| formula | space group | case | method | result |
|---|---|---|---|---|
| Nb (niobium metal) | Im-3m, #229 | Sn_Nb at the 1/2⟨111⟩ screw dislocation, b = 1/2⟨111⟩, line direction ⟨111⟩, defect spacing of 8.5 Å along the line | PBEsol | shortest interatomic distance to Sn in the bulk crystal 2.87 Å; q_Löwdin(Sn), bulk -0.37 e |
| GaAs (gallium(III) arsenide) | F-43m, #216 | Sn replacing Ga at a full screw dislocation, Burgers vector 1/2⟨110⟩, line along ⟨110⟩, core structure: glide set, reconstructed with a double period, one defect per 16.0 Å of line | r2SCAN | shortest interatomic distance from Sn in the bulk crystal (charge state +1) 2.60 Å; q_Löwdin(Sn), bulk, defect charge +1 0.50 e |